Calculated properties

Q: What does LC-ωPBE-D3(BJ)/SMD//B3LYP-D4 give for the aqueous cleavage of the Ga-O bond of Ga(OH)2(H2O)-OZn(OH)(H2O)2 (a cluster model of an oxide of In, Ga, Zn or Sn, such as IGZO or ITO) by H2O2 (keeping its O-O bond) (3 additional explicit water molecules, 1 M etchant, pathway in which the metal first binds the incoming group) (remark: this method missed its lab check; includes the metal's uptake of water; the metal may hold too few waters; forms with a further bridge, which can be much lower, were left out)?
A: The Gibbs free energy of the reactant complex relative to the separated reactants at 25 °C is -0.5 kJ mol⁻¹, the free energy of TS1 (Ga–O formation with H transfer) relative to the isolated reactants at 25 °C is 38.9 kJ mol⁻¹, the Gibbs energy with respect to the infinitely separated reactants of the intermediate with the bond intact and a new group other than water coordinated to the metal at 25 °C is 10.5 kJ mol⁻¹, the G_rel(TS2) at 25 °C (Ga–O bond rupture, isolated reactants = 0) is 49.6 kJ mol⁻¹ and the G(product complex) − G(separated reactants) at 25 °C is 8.6 kJ mol⁻¹.

Task: estimate the r2SCAN+rVV10 with spin–orbit coupling result for substitutional Co on the Mo site in freestanding 2H-MoS2 monolayer (remark: such values missed their lab check).
Answer: ε(+2/+1) − Ev -0.64 eV, Ec − ε(+2/+1) 2.37 eV, Fermi-level position of the +2/+1 charge-state transition, with the vacuum level as zero -6.76 eV, ε(+1/0) − Ev 0.23 eV, Ec − ε(+1/0) 1.50 eV and Fermi-level position of the +1/0 charge-state transition, with the vacuum level as zero -5.90 eV

Q: What does r2SCAN-D4//PBE0-D3(BJ) give for the gas-phase reaction GeMe(OH)3 → Ge(OH)3 + Me?
A: The BDE_298 is 312.0 kJ mol⁻¹.

Task: estimate the RPBE//rev-vdW-DF2 result for the reaction CH3C* + O* → CH2C* + OH* on the Cu(111) surface.
Answer: reaction barrier referenced to the separately adsorbed reactants 0.93 eV

Task: estimate the RPBE + Boltzmann transport result for tetragonal InCuPt2 in P4/mmm, tetragonal (remark: the same calculation in r2SCAN missed its lab check).
Answer: electron-phonon resistivity at 295 K along [100] 11.0 μΩ-cm, electrical resistivity due to phonon scattering at 295 K, current along c 6.39 μΩ-cm and direction-averaged phonon-limited resistivity at 295 K 8.87 μΩ-cm

Q: What does HSE06-D3//r2SCAN+rVV10 give for AlCl3 adsorbed on hydroxylated MgO(111), with 13.1 bridging OH per nm² (non-dissociative adsorption, θ = 1.09 nm⁻²) (remark: not checked against measurements; counts from the monomer, though the vapour can be largely dimers)?
A: The adsorption energy E_ads (negative = exothermic) is -3.28 eV.

Task: estimate the DFT-r2SCAN result for a Ga atom (bonded to 4 O; 2.34 Å from the defect) at interstitial H (charge -1; as H on metal; nearest metals Zn at 1.6 Å, Zn at 1.7 Å, Ga at 2.3 Å, Zn at 2.8 Å and In at 3.1 Å) in amorphous In-Ga-Zn oxide (In:Ga:Zn = 1:3:6) (remark: such values missed their lab check; a learned potential made the glass; usually not the lowest form at this charge).
Answer: ⁷¹Ga quadrupole coupling constant (C_Q) -14.0 MHz and EFG tensor asymmetry 0.77

Task: estimate the B2GP-PLYP-D3(BJ)//ωB97X-D3(BJ) result for the gas-phase ion-pair formation e⁻ + GeMe3(OPh) → GeMe3⁺ + OPh⁻ + e⁻ (remark: not checked against measurements).
Answer: thermochemical reaction threshold ΔE(0 K) 7.47 eV

Task: estimate the r2SCAN+rVV10 result for a T-phase (P42/nmc) ZrO2 (101) film with 5 layers of metal ions and vacuum on both sides (hkl in the 3.6 × 3.6 × 5.2 Å cell setting, 2 H2O/45 Å² adsorbed on each face) (remark: not checked against measurements; sensitive to the arrangement of H; the k-mesh can miss a band edge).
Answer: ionisation energy (mean of both faces) 6.88 eV, depth of the conduction band minimum below the vacuum level, averaged over both faces 2.23 eV and calculated band gap (counting any surface states) 4.65 eV

Task: estimate the rev-vdW-DF2 result for Ni(acac) adsorbed on Al/Ni-terminated NiAl(110) precovered with 6.4 O per nm² (0.94 nm² cell, acac: acetylacetonate) (remark: the surface itself rearranges; the search may have missed a lower arrangement of the layer).
Answer: d(Ni_ads–Al_surf), shortest 2.30 Å, shortest Ni_ads–Ni_surf distance 2.40 Å, d(O_ads–Al_surf), shortest 1.86 Å, longest intra-adsorbate C-C bond length 1.50 Å, longest Ni-O bond length in the adsorbate 2.04 Å and longest C-O bond length in the adsorbate 1.32 Å

Q: What does ωB97M-V/SMD//B3LYP-D4 give for the aqueous cleavage of the Si-O bond of Si((CH2)3NH2)(OH)2-OSiH3 (a cluster model of a low-k film or a silane's monolayer) by water (3 further explicit waters, in pure water, associative path) (remark: this method missed its lab check; in ωB97M-V/SMD it lies below a neighboring minimum, so is no barrier from that side)?
A: The Gibbs free energy of the second transition state (H transfer) relative to the separated reactants at 25 °C is 60.8 kJ mol⁻¹.

Task: estimate the B2GP-PLYP-D3(BJ)//ωB97X-D3(BJ) result for gaseous IrF (name: iridium monofluoride) (remark: not checked against measurements; includes a large, rough spin-orbit shift; spin-contaminated).
Answer: anion vertical detachment energy 2.04 eV

Task: estimate the HSE06 on r2SCAN+rVV10 geometries result for the perovskite compound SrTiO3 ((110) film clamped to the lattice of CaRuO3, space group Imm2) (remark: not checked against measurements).
Answer: calculated band gap 3.50 eV

Task: estimate the r2SCAN+rVV10 result for the reaction Si2H6(g) → Si2H5* + H* (dissociative adsorption) at the two atoms of one dimer (bare Si and bare Si) on clean Si(001)-(2×1) with one subsurface Sb atom just below the reaction site (surface cell area 2.36 nm²).
Answer: new Si-Si bond length in the product 2.34 Å and H-Si internuclear distance across the new bond in the optimized product structure 1.49 Å

Q: What does DFT-r2SCAN give for Cu at the symmetric (20-21)[1-210] tilt GB in Ru (hcp) (occupying Ru lattice sites, 1.39 solutes per nm²)?
A: The minimum Cu–Ru separation is 2.68 Å, the Bader charge of the Cu solute is 0.09 e and the extra boundary-normal displacement of the grains compared with the clean boundary (positive = expansion) is 0.00 Å.

Q: What does RPBE ΔSCF on r2SCAN+rVV10 geometries give for a Cl atom (bonded to 3 Mo of the surface; one of 2 alike) of reacted TiCl4 (split into Cl2Ti (on Mo) and 2 × Cl (on Mo)) on pristine Mo(110) (surface coverage 0.89 nm⁻²) (remark: its lab check passed, but had no case like this; other products may be lower)?
A: The EB(Cl 2p3/2) (EF = 0, calibrated to one experimental line) is 199.49 eV.